Computed values

SiI3OH* dissociation to SiI2OH* and I* on Mo/Si-terminated t-MoSi2(110) | rev-vdW-DF2 (remark: the barrier may be too low, as DFT didn't follow the whole path) | length of the breaking Si-I bond in the transition state: 3.46 Å | transition-state imaginary-mode wavenumber with immobile slab atoms, sign dropped: 52 1/cm | net Bader charge of the adsorbate at the transition state: -0.68 e | zero-point vibrational energy correction to the forward reaction barrier: -0.01 eV
splitting of surface-bound SiCl2I into surface-bound SiCl2 and one iodine adatom on the silicon/titanium-terminated (131) face of C54 TiSi2 (a-axis shortest, c-axis longest) | rev-vdW-DF2 | length of the breaking Si-I bond in the transition state: 2.97 Å | transition-state imaginary-mode wavenumber with immobile slab atoms, sign dropped: 47 1/cm | net Bader charge of the adsorbate at the transition state: -0.64 e | zero-point vibrational energy correction to the forward reaction barrier: -0.01 eV